{"compound": "perovskite SrTiO3:In,F (1 In_Ti + 1 F_O per 8 f.u.)", "system": "minimum-energy configuration among those sampled, fully optimized, P1 symmetry, a ≤ b ≤ c in pseudocubic notation, monodomain, clamped-cell response at 0 K", "method": "r2SCAN+rVV10 with PBEsol's Born charges and ε∞", "remark": "this method missed its lab check; the cell is polar, so this may be a frozen ferroelectric's response; omits the quantum motion that keeps real SrTiO3 non-polar", "lowest principal static permittivity": 67.8, "middle principal static permittivity": 118, "highest principal static permittivity": 159}